Simulation summary

[r2SCAN on an unrelaxed geometry taken from a crystal] gaseous Fe2(C9H20N3)2(hmds)2 (C9H20N3 has SMILES CCN(CC)C(=[N-])N(CC)CC), from the P-1 crystal, 2 f.u. per primitive cell (remark: the crystal's bond lengths may be wrong, to judge by measurements): energy of the S = 4 state relative to the broken-symmetry S = 0 state = 45 kJ/mol, energy of the S = 3 state relative to the broken-symmetry S = 0 state = 94 kJ/mol, energy of the S = 2 state relative to the broken-symmetry S = 0 state = 146 kJ/mol, energy of the S = 1 state relative to the broken-symmetry S = 0 state = 241 kJ/mol, energy of the S = 5 state relative to the broken-symmetry S = 0 state = 300 kJ/mol, energy of the S = 0 state relative to the broken-symmetry S = 0 state = 455 kJ/mol